Simulation summary

isomerization of the cyclic adsorbate cyclo[CCHCHCHCH]* to ring-opened CHCHCHCHC* on W(110)
functional: optB88-vdW//rev-vdW-DF2
remark: the same calculation in rev-vdW-DF2 missed its lab check
activation barrier from the adsorbed reactant: 0.42 eV

dissociation of adsorbed Si2H6 into adsorbed SiH3SiH2 and H on Ni/Si-terminated NiSi(111) at a preadsorbed Si coverage of 2.6 nm⁻², slab cell with a surface area of 1.16 nm²
functional: RPBE//rev-vdW-DF2
remark: the reactant is unbound in this method, so this means little
activation barrier from the adsorbed reactant: 0.50 eV